Simulation summary

When interstitial O near the interface of SiO2 on Si0.5Ge0.5(001) strained to Si (2.4 Å into the amorphous SiO2 from interface 1, bonded to 2 Si at charge 0, bonded to 2 Si at charge -2) is calculated with TASK (remark: one site in one model; one charge is only metastable; includes a wider rearrangement of the stack; the defect moves or rebonds away from this site; not converged with the cell's size; its depth differs with its charge; the same calculation in HSE06 missed its lab check), the ε(0/-2) − E_VBM, Si0.5Ge0.5 is -1.06 eV and the ε(-1/-2) − E_VBM, Si0.5Ge0.5 is -1.60 eV.